Simulation summary

We ran HSE06 on Na2Pb(OH)6 (R-3) and found that its calculated band gap is 4.01 eV. We ran r2SCAN on Rh₄GeAs₃ (Pm, No. 6) and found that its formation energy is -0.57 eV per atom.